formula  symmetry  theory  result
cubic dimagnesium silicide  -  r2SCAN  fixed-lattice el-ph contribution to dE_g/dT at 300 K -0.17 meV/K; zero-point vibrational correction to the bandgap without lattice expansion -44 meV; electron-phonon renormalization of the band gap at 300 K (fixed lattice) -75 meV
Bi2Al4O9  Pbam  r2SCAN  fixed-lattice el-ph contribution to dE_g/dT at 300 K -0.57 meV/K; zero-point vibrational correction to the bandgap without lattice expansion -412 meV; electron-phonon renormalization of the band gap at 300 K (fixed lattice) -506 meV
takedaite (tricalcium borate)  -  r2SCAN  temperature derivative of the energy gap at 300 K -1.26 meV/K; zero-point motion correction to the bandgap -701 meV; total bandgap shift (zero-point + thermal) at 300 K -912 meV; change in band gap from 0 to 300 K -211 meV; average ion-clamped dielectric constant 3.00
ordered Mg0.5Zn0.5Te  I-42d, no. 122  r2SCAN  fixed-lattice el-ph contribution to dE_g/dT at 300 K -0.55 meV/K; zero-point vibrational correction to the bandgap without lattice expansion -66 meV; electron-phonon renormalization of the band gap at 300 K (fixed lattice) -195 meV
CuPt2S4  P2/m  r2SCAN  thermal expansion contribution to the band gap temperature coefficient at 300 K -0.07 meV/K; implicit (lattice dilation) part of the zero-point bandgap correction -14 meV; ΔE_g(300 K) from thermal expansion (incl. zero-point) -27 meV
alpha-quartz silicon(IV) oxide  P3221, no. 154  r2SCAN  thermal expansion contribution to the band gap temperature coefficient at 300 K -0.04 meV/K; implicit (lattice dilation) part of the zero-point bandgap correction -30 meV; ΔE_g(300 K) from thermal expansion (incl. zero-point) -34 meV
RhPSe  P213, no. 198  r2SCAN  thermal expansion contribution to the band gap temperature coefficient at 300 K -0.08 meV/K; implicit (lattice dilation) part of the zero-point bandgap correction -17 meV; ΔE_g(300 K) from thermal expansion (incl. zero-point) -31 meV
ordered Ga0.2Al0.8Sb  Imm2, no. 44  r2SCAN  fixed-lattice el-ph contribution to dE_g/dT at 300 K -0.35 meV/K; zero-point vibrational correction to the bandgap without lattice expansion -42 meV; electron-phonon renormalization of the band gap at 300 K (fixed lattice) -122 meV
zinc-blende Ge0.5Si0.5  -  r2SCAN  temperature derivative of the energy gap at 300 K -0.25 meV/K; zero-point motion correction to the bandgap -48 meV; total bandgap shift (zero-point + thermal) at 300 K -96 meV; change in band gap from 0 to 300 K -48 meV; average ion-clamped dielectric constant 13.00
trechmannite AgAsS2  -  r2SCAN  thermal expansion contribution to the band gap temperature coefficient at 300 K 0.14 meV/K; implicit (lattice dilation) part of the zero-point bandgap correction 17 meV; ΔE_g(300 K) from thermal expansion (incl. zero-point) 51 meV
wurtzite-derived Zn2PN3  -  r2SCAN  temperature derivative of the energy gap at 300 K -0.48 meV/K; zero-point motion correction to the bandgap -328 meV; total bandgap shift (zero-point + thermal) at 300 K -403 meV; change in band gap from 0 to 300 K -75 meV; average ion-clamped dielectric constant 5.00
magnesium aluminium oxide spinel  Fd-3m, no. 227  r2SCAN  thermal expansion contribution to the band gap temperature coefficient at 300 K -0.18 meV/K; implicit (lattice dilation) part of the zero-point bandgap correction -99 meV; ΔE_g(300 K) from thermal expansion (incl. zero-point) -121 meV
GaAl2As3  Cc  r2SCAN  temperature derivative of the energy gap at 300 K -0.36 meV/K; zero-point motion correction to the bandgap -61 meV; total bandgap shift (zero-point + thermal) at 300 K -134 meV; change in band gap from 0 to 300 K -73 meV; average ion-clamped dielectric constant 9.20
orthorhombic germanium(II) sulfide  Pnma, no. 62  r2SCAN  fixed-lattice el-ph contribution to dE_g/dT at 300 K -0.27 meV/K; zero-point vibrational correction to the bandgap without lattice expansion -75 meV; electron-phonon renormalization of the band gap at 300 K (fixed lattice) -125 meV
cubic rubidium magnesium trifluoride  -  r2SCAN  temperature derivative of the energy gap at 300 K -1.89 meV/K; zero-point motion correction to the bandgap -825 meV; total bandgap shift (zero-point + thermal) at 300 K -1147 meV; change in band gap from 0 to 300 K -322 meV; average ion-clamped dielectric constant 2.10
RhSbSe  P213, no. 198  r2SCAN  temperature derivative of the energy gap at 300 K -0.35 meV/K; zero-point motion correction to the bandgap -53 meV; total bandgap shift (zero-point + thermal) at 300 K -127 meV; change in band gap from 0 to 300 K -74 meV; average ion-clamped dielectric constant 19.70